Simulation summary

Q: What does DFT-PBEsol give for the (1 0 0) face of NiPd2VGe2 (P21/m, monoclinic) (film thickness 12.4 Å)?
A: The surface energy is 1.1 J/m².

Task: estimate the DFT-r2SCAN result for Ta_Ir in MoIrO5 (Amm2, orthorhombic) (substitution level 1/4) (remark: doubtful: the cell isn't fully relaxed).
Answer: substitution energy -7.9 eV

Task: estimate the DFT-r2SCAN result for the (110) surface of Rb5Cl4I (C2/m) (13.4 Å film).
Answer: electron affinity (EA) 1.1 eV

Task: estimate the DFT-HSE06 result for a slab model of the (100) surface of Ca4GeS5 (≈9-Å-thick layer, indices in the ordered crystal's lattice basis).
Answer: electron affinity (EA) 1.6 eV